Computed values

PET-MAD-S 1.6 (machine-learned potential) gives WSTe [Pm] (remark: doubtful: it includes the strain energy of another functional's geometry) an E$_{form}$ of -0.38 eV/atom.
PET-MAD-S 1.6+D3(BJ) (machine-learned potential) gives a two-dimensional structure of In$_3$AlSe$_4$ [P1] (1 ML) a cleavage energy E$_{cl}$ of 0.35 J m⁻².
HSEsol predicts that a neutral Cd-on-Hg antisite (site 2 of 3) in ZnHg$_3$Cd$_2$Te$_6$ [P3m1] (supercell size: 36 atoms) has a calculated energy of the lowest unoccupied state relative to the highest occupied state of 0.455 eV.
DFT (PBEsol) gives Ta substituting for Zr (next to 4 S and 4 Se) in a sheet of ZrSeS$_2$ (1 of 8 replaced) (remark: doubtful) a WF of 5.11 eV.
SevenNet-l3i5 (machine-learned potential) predicts that neutral B in an interstitial position in Al$_4$Ga [P$\bar{1}$] (35-atom cell, Al-rich growth conditions) has a formation enthalpy of 0.67 eV.
SevenNet-0 (machine-learned potential) predicts that a neutral Ag vacancy (next to 4 Ag and 8 Au) in Au$_5$Ag$_3$ [I4/mmm] (32-atom cell, Au-rich growth conditions) has a formation enthalpy of 0.29 eV.
DFT (PBEsol) gives Sn$_3$SiC$_4$ [P$\bar{4}$3m] a bulk elastic modulus of 154 GPa.
PBE+D3(BJ) predicts that a two-dimensional structure of InTe [R3m] (thickness of 3 layers) (remark: doubtful) has an E$_{vac}$ − E$_{VBM}$ of 4.79 eV.
DFT (r2SCAN) predicts that a neutral Te-on-Se antisite in NbTaSe$_2$Te$_2$ [P$\bar{6}$m2] (supercell size: 24 atoms) (remark: doubtful) has an electronic DOS in a window of about ±0.4 eV centered on the Fermi energy of 0.703 states/eV per atom.
DFT (PBE) gives a (110)-oriented surface of eta-Sn$_4$Au [Ccce] (thickness t = 11.6 Å) a γ$_{surf}$ of 0.41 J m⁻².
r²SCAN+rVV10 gives a neutral Ge vacancy (site 1 of 2) in Ge$_3$SiO$_8$ [C2/m] (supercell size: 48 atoms) a net magnetic moment of the simulation cell (spin only) of 4 Bohr magnetons and a largest local spin magnetic moment μ$_{spin}$ of 0.623 Bohr magnetons.
rev-vdW-DF2 predicts that Cl substituting for Se in WMoSe2Te2 [P-6m2] (1 in 8) has a unit-cell edge length a of 3.429 Å, a unit-cell parameter c of 13.49 Å, a mean dopant-site bond length (CN = 3) of 2.546 Å and a relative change in volume per atom of 0.157 %.